First-principles data

| formula | system | method | remark | log10 of the prefactor of the reaction from the adsorbed state in s⁻¹ (250 °C) | log10 of the rate constant of the reaction from the adsorbed state in s⁻¹ (250 °C) |
|---|---|---|---|---|---|
| bare Mo(110) | reaction AlCl3 → AlCl2* + Cl* at a full inhibitor layer of butanethiol (bound by BuSH → C4H9S* + ½ H2; 5.9 per nm²), 1.54 nm² cell, gas at 10 Pa | transition-state theory on r²SCAN+rVV10 | not checked against measurements; from a constrained structure, not a true saddle; the inhibitors move aside, over an unknown barrier; the top may be a constrained point on the way into the layer; with estimated vibrations | 12.6 | -12.9 |